According to DFT-PBE, RuPd2NiSi4 in Pm (-1.2% uniaxial strain along [100]) has a density of electronic states g(E) within roughly 0.2 eV on either side of the Fermi level of 0.287 states/eV per atom, a strain energy of 0.978 meV per atom and a uniaxial stress (+ tensile, − compressive) of -1.909 GPa. According to DFT (LDA), intermetallic HfSn in No. 221 has a density of electronic states g(E) within roughly 0.2 eV on either side of the Fermi level of 1.316 states/eV per atom and a ⟨vF⟩ of 3.728 10⁵ m/s. At the DFT-PBE level, HfSi3C3Sn in Cm shows a density of electronic states g(E) within roughly 0.2 eV on either side of the Fermi level of 0.258 states/eV per atom. At the WC level, the mercury manganese telluride HgMnTe2 in No. 164 (at the lattice parameters of CdMnTe2) shows a density of electronic states g(E) within roughly 0.2 eV on either side of the Fermi level of 0.575 states/eV per atom, a ⟨vF⟩ of 4.493 10⁵ m/s, a spin polarization near the Fermi level of 15.94 % and a largest on-site spin moment of 3.390 μB. According to DFT-PBE, ReMoO6 in P4/mmm (-2% biaxial strain in the (001) plane) has a density of electronic states g(E) within roughly 0.2 eV on either side of the Fermi level of 0.153 states/eV per atom, a strain energy of 22.75 meV per atom and a direction-averaged in-plane stress σip (positive for tension) of -14.12 GPa. At the DFT-PBEsol level, the barium cobalt arsenide BaCo2As2 in No. 139 (at the lattice parameters of SrCo2As2) shows a density of electronic states g(E) within roughly 0.2 eV on either side of the Fermi level of 0.761 states/eV per atom, a spin polarization near the Fermi level of 23.41 % and a largest on-site spin moment of 0.469 μB. According to DFT-PBE, the scandium tantalum boride ScTaB4 in No. 47 has a density of electronic states g(E) within roughly 0.2 eV on either side of the Fermi level of 0.115 states/eV per atom. According to DFT-PBE, TaSiC2 in P3m1 (-1.5% biaxial strain in the (0001) plane, other dimensions held) has a density of electronic states g(E) within roughly 0.2 eV on either side of the Fermi level of 0.227 states/eV per atom. According to DFT-PBE, fluorite-type CoSi2 in Fm-3m (at 6 GPa) has a density of electronic states g(E) within roughly 0.2 eV on either side of the Fermi level of 0.327 states/eV per atom and a ⟨vF⟩ of 7.723 10⁵ m/s. According to DFT-PBE, PdHg2Zn in Pmm2 has a density of electronic states g(E) within roughly 0.2 eV on either side of the Fermi level of 0.372 states/eV per atom. According to DFT-PBE, the hafnium tantalum tin sulfide HfTaSnS6 in No. 156 (at a pressure of 1 GPa) has a density of electronic states g(E) within roughly 0.2 eV on either side of the Fermi level of 0.255 states/eV per atom. According to PW91, the lithium calcium indium oxide LiCa2InO4 in No. 123 has a density of electronic states g(E) within roughly 0.2 eV on either side of the Fermi level of 0.139 states/eV per atom. At the rev-vdW-DF2 level, CuFeOTe in No. 129 ((001) plane strained biaxially by -1.2%) shows a density of electronic states g(E) within roughly 0.2 eV on either side of the Fermi level of 0.886 states/eV per atom, a spin polarization near the Fermi level of -62.66 %, a largest on-site spin moment of 2.992 μB, a strain energy of 3.275 meV per atom and a direction-averaged in-plane stress σip (positive for tension) of -2.338 GPa. At the DFT-PBE level, the copper magnesium hafnium sulfide Cu2MgHfS4 in No. 164 shows a density of electronic states g(E) within roughly 0.2 eV on either side of the Fermi level of 0.496 states/eV per atom. At the DFT-r2SCAN level, TaNbAsP in No. 44 (+1% equibiaxial strain in (100), other strain components zero) (remark: doubtful: the k-mesh, or the interpolation on it, may be too coarse) shows a density of electronic states g(E) within roughly 0.2 eV on either side of the Fermi level of 0.139 states/eV per atom. According to DFT-PBEsol, L12 NbCo3 in Pm-3m has a density of electronic states g(E) within roughly 0.2 eV on either side of the Fermi level of 0.991 states/eV per atom, a ⟨vF⟩ of 2.664 10⁵ m/s, a GH of 142.8 GPa, a Young's modulus (Voigt–Reuss–Hill average) of 362.5 GPa, a c11 of 399.4 GPa and a c12 of 193.2 GPa. According to DFT-r2SCAN, the rhenium boride Re3B in No. 63 ((001) plane strained biaxially by -2.25%) has a density of electronic states g(E) within roughly 0.2 eV on either side of the Fermi level of 0.526 states/eV per atom and a direction-averaged in-plane stress σip (positive for tension) of -13.88 GPa. According to rSCAN, the potassium cobalt nickel oxide K2CoNiO4 in No. 164 (remark: doubtful) has a density of electronic states g(E) within roughly 0.2 eV on either side of the Fermi level of 0.271 states/eV per atom and a spin polarization near the Fermi level of 62.04 %. According to WC, iron diboride in No. 191 has a density of electronic states g(E) within roughly 0.2 eV on either side of the Fermi level of 0.645 states/eV per atom, a ⟨vF⟩ of 3.396 10⁵ m/s, a spin polarization near the Fermi level of -47.57 % and a largest on-site spin moment of 0.614 μB. At the DFT-PBE level, the tungsten vanadium nitride WVN2 in No. 194 shows a density of electronic states g(E) within roughly 0.2 eV on either side of the Fermi level of 0.272 states/eV per atom. According to DFT-PBE, TaSiGe2 in P3m1 has a density of electronic states g(E) within roughly 0.2 eV on either side of the Fermi level of 0.765 states/eV per atom. According to DFT-PBE, intermetallic CoPt3AgCd3 in No. 99 has a density of electronic states g(E) within roughly 0.2 eV on either side of the Fermi level of 0.685 states/eV per atom, a spin polarization near the Fermi level of -50.11 % and a largest on-site spin moment of 1.661 μB. At the DFT-r2SCAN level, auricupride (AuCu3) ((001) plane strained biaxially by -1.6%) shows a density of electronic states g(E) within roughly 0.2 eV on either side of the Fermi level of 0.269 states/eV per atom, a strain energy of 3.580 meV per atom and a direction-averaged in-plane stress σip (positive for tension) of -2.823 GPa. According to rVV10, InGaNSb in No. 8 (at the lattice parameters of InAlNSb) (remark: doubtful) has a density of electronic states g(E) within roughly 0.2 eV on either side of the Fermi level of 0.236 states/eV per atom. According to DFT-r2SCAN, the titanium molybdenum carbide TiMoC2 in No. 166 (under uniaxial strain of +2.4% in the [0001] direction) has a density of electronic states g(E) within roughly 0.2 eV on either side of the Fermi level of 0.314 states/eV per atom, a ⟨vF⟩ of 5.300 10⁵ m/s, a strain energy of 8.793 meV per atom and a uniaxial stress (+ tensile, − compressive) of 11.67 GPa. According to DFT-r2SCAN, intermetallic Ta2WMo2 in No. 107 ((001) plane strained biaxially by +0.75%) has a density of electronic states g(E) within roughly 0.2 eV on either side of the Fermi level of 0.490 states/eV per atom. According to DFT-PBE, the titanium tungsten oxide TiWO5 in No. 38 has a density of electronic states g(E) within roughly 0.2 eV on either side of the Fermi level of 0.078 states/eV per atom. At the DFT-PBEsol level, intermetallic LiZn2Tl in No. 139 shows a density of electronic states g(E) within roughly 0.2 eV on either side of the Fermi level of 0.323 states/eV per atom and a ⟨vF⟩ of 10.92 10⁵ m/s. At the DFT-PBE level, intermetallic CoCuAl2 in No. 123 shows a density of electronic states g(E) within roughly 0.2 eV on either side of the Fermi level of 0.484 states/eV per atom and a ⟨vF⟩ of 4.357 10⁵ m/s. At the DFT-PBEsol level, DyBi2O4F in No. 123 (remark: doubtful) shows a density of electronic states g(E) within roughly 0.2 eV on either side of the Fermi level of 1.838 states/eV per atom. According to SCAN, intermetallic OsCo in No. 221 (at the lattice parameters of FeCo) has a density of electronic states g(E) within roughly 0.2 eV on either side of the Fermi level of 0.746 states/eV per atom, a ⟨vF⟩ of 5.998 10⁵ m/s, a spin polarization near the Fermi level of -45.60 % and a largest on-site spin moment of 1.551 μB. According to TPSS, the strontium aluminum silicide SrAl2Si2 in No. 164 has a density of electronic states g(E) within roughly 0.2 eV on either side of the Fermi level of 0.131 states/eV per atom.